Calculated properties

We ran r²SCAN on Al substituting for Ga (next to 8 Ga, 2 La and 2 Sc) in LaScGa6 [P4/mmm] (1 in 24) (remark: doubtful: the cells may differ in a second way, such as a distortion that only some of them made, so their differences needn't come from the stated change) and found that its substitution energy is 0.06 eV. When platinum replacing palladium (Pt_Pd) in Cs₂PbPdCl₆ [No. 225] (1 of 4 replaced) is calculated with rev-vdW-DF2 (remark: doubtful: it includes the strain energy of another functional's geometry), the substitution energy is 0.82 eV. We ran SevenNet-0 (machine-learned potential) on lead replacing antimony (Pb_Sb) in Hf₆IrSb₂ [No. 157] (1 of 6 replaced) and found that its substitution energy is 1.08 eV. When zinc replacing copper (Zn_Cu) (next to 8 Cu) in Pd₃Cu₄ [No. 148] (1 of 16 replaced) is calculated with rSCAN (remark: doubtful: it includes the strain energy of another functional's geometry), the substitution energy is -0.67 eV.